Computed values

## Pd2Au2Al (I4/mmm)
HISS results
calculated band gap: 0.00 eV